tetragonal Mg2GeSiAs4 (#82), under 10 GPa / GGA-PBEsol / V/N: 20.0 Å^3/atom